DFT results

an O vacancy in a stack of monoclinic HfO2(001) between TiN(111) electrodes, 2.1 Å from the electrode's outer plane at interface 1, at a site bonded to 2 Hf + 1 Ti, 6.3×10¹³ per cm² | GGA-PBEsol (remark: one site in one model; the oxide holds a little charge at the Fermi level; only its sign was checked against measurements) | shift of the electron barrier (positive if the effective work function rises): -0.04 eV
O vacancy in a stack of amorphous HfO2 and amorphous SiO2 between TiN(001) electrodes with 1.7 more O per nm², interface 1 (electrode/a-HfO2), 2.1 Å from the electrode's outer plane, site bound to 2 Hf + 1 Ti, 8.6×10¹³ /cm² | r2SCAN meta-GGA (remark: one site in one model; the defect moves or rebonds away from this site; only its sign was checked against measurements) | shift of the electron barrier (positive if the effective work function rises): 0.03 eV
interstitial H defect in a metal/orthorhombic Hf0.5Zr0.5O2/metal sandwich with W(001) as both electrodes, 1.5 Å from the outermost electrode layer at interface 2, areal density 7.5×10¹³ cm⁻² | GGA-PBEsol (remark: one site in one model; the oxide holds a little charge at the Fermi level; only its sign was checked against measurements) | shift of the electron barrier (positive if the effective work function rises): -0.03 eV
extra C atom at an interstitial site in a stack of monoclinic HfO2(001) between Ti3AlC(001) electrodes, electrode outer plane, interface 1, 7.5×10¹³/cm² | r2SCAN meta-GGA (remark: one site in one model; only its sign was checked against measurements) | shift of the electron barrier (positive if the effective work function rises): 0.04 eV
interstitial O in a stack of amorphous ZrO2 between TiN(001) electrodes with 5.2 more O per nm², 1.7 Å from the electrode's outer plane at interface 2, 8.6×10¹³ per cm² | HSE06 hybrid DFT (remark: one site in one model; includes a wider rearrangement of the stack; only its sign was checked against measurements) | shift of the electron barrier (positive if the effective work function rises): 0.17 eV
F_O in the Pt(111)–m-HfO2(010)–Pt(111) capacitor stack, 2.4 Å from the outermost atomic plane of the electrode at interface 1, coordinated by 2 Hf and 1 Pt, 9.4×10¹³ cm⁻² | LAK (remark: one site in one model; run without spin; only its sign was checked against measurements) | shift of the electron barrier (positive if the effective work function rises): -0.14 eV
H-for-O substitution in the TiN(001)/a-Al2O3/TiN(001) stack (excess O: 5.2 nm⁻²), 1.8 Å from the outermost atomic plane of the electrode at interface 1, coordinated by 2 Al and 1 Ti, 8.6×10¹³ cm⁻² | r2SCAN meta-GGA (remark: one site in one model; only its sign was checked against measurements) | shift of the electron barrier (positive if the effective work function rises): -0.12 eV
extra O atom at an interstitial site in a stack of monoclinic HfO2(001) between TaN(001) electrodes, within the electrode, d = 3.4 Å from interface 1, 7.5×10¹³ cm^-2 | GGA-PBEsol (remark: one site in one model; includes a wider rearrangement of the stack; only its sign was checked against measurements) | shift of the electron barrier (positive if the effective work function rises): 0.00 eV
substitutional Si at the Al site in amorphous Al2O3 between two Ru(0001) electrodes, 2.4 Å from the outermost atomic plane of the electrode at interface 1, coordinated by 3 O and 2 Ru, 10.5×10¹³ cm⁻² | GGA-PBEsol (remark: one site in one model; only its sign was checked against measurements) | shift of the electron barrier (positive if the effective work function rises): -0.25 eV
Si_Hf in an amorphous-HfO2 stack between W(110) electrodes carrying 6.2×10¹⁴ additional O per cm², in the a-HfO2 dielectric, 3.2 Å from the terminating plane of the electrode at interface 1, first shell of 7 O, density per area 8.8×10¹³ cm⁻² | HSE06 hybrid DFT (remark: one site in one model; includes a wider rearrangement of the stack; only its sign was checked against measurements) | shift of the electron barrier (positive if the effective work function rises): 0.02 eV
interstitial H in the stack Mo(110)/amorphous SiO2/Mo(110), with 1.8 additional O/nm², within the electrode, d = 3.8 Å from interface 1, 8.9×10¹³ cm^-2 | r2SCAN meta-GGA (remark: one site in one model; includes a wider rearrangement of the stack; only its sign was checked against measurements) | shift of the electron barrier (positive if the effective work function rises): -0.03 eV
N on O's site in a stack of monoclinic HfO2(010) between Mo(110) electrodes, 1.4 Å from the electrode's outer plane at interface 1, at a site bonded to 2 Hf + 2 Mo, 9.4×10¹³ per cm² | LAK (remark: one site in one model; only its sign was checked against measurements) | shift of the electron barrier (positive if the effective work function rises): 0.08 eV
interstitial O in a stack of amorphous Al2O3 between Mo(110) electrodes, 3.3 Å inside the electrode from interface 1, 8.9×10¹³ per cm² | LAK (remark: one site in one model; only its sign was checked against measurements) | shift of the electron barrier (positive if the effective work function rises): -0.05 eV
Al on Ru's site in a stack of amorphous SiO2 between Ru(0001) electrodes with 1.1 more O per nm², in the electrode's outer plane at interface 1, at a site bonded to 1 O + 9 Ru, 10.5×10¹³ per cm² | r2SCAN meta-GGA (remark: one site in one model; only its sign was checked against measurements) | shift of the electron barrier (positive if the effective work function rises): -0.07 eV
interstitial O in a stack of orthorhombic Hf0.5Zr0.5O2 between TiN(111) electrodes with 5.6 more O per nm², 1.5 Å from the outermost electrode layer at interface 2, areal density 6.3×10¹³ cm⁻² | GGA-PBEsol (remark: one site in one model; the defect moves or rebonds away from this site; the oxide holds a little charge at the Fermi level; only its sign was checked against measurements) | shift of the electron barrier (positive if the effective work function rises): 0.23 eV
interstitial oxygen in an amorphous Ta2O5 stack between TiN(001) electrodes, within the electrode, d = 2.2 Å from interface 1, 8.6×10¹³ cm^-2 | LAK (remark: one site in one model; the defect moves or rebonds away from this site; the oxide holds a little charge at the Fermi level; only its sign was checked against measurements) | shift of the electron barrier (positive if the effective work function rises): -0.03 eV
V_O in TaN(001)/a-SiO2/TaN(001) with 4.0 additional O/nm², 2.0 Å from the outermost atomic plane of the electrode at interface 2, coordinated by 1 Si and 1 Ta, 8.0×10¹³ cm⁻² | LAK (remark: one site in one model; only its sign was checked against measurements) | shift of the electron barrier (positive if the effective work function rises): 0.12 eV
W on Si's site in a stack of amorphous SiO2 between W(110) electrodes with 1.8 more O per nm², 2.2 Å from the electrode's outer plane at interface 1, at a site bonded to 4 O, 8.8×10¹³ per cm² | LAK (remark: one site in one model; the defect moves or rebonds away from this site; includes another atom's leaving its site; includes a wider rearrangement of the stack; another form of the defect shifts it differently; only its sign was checked against measurements) | shift of the electron barrier (positive if the effective work function rises): 0.29 eV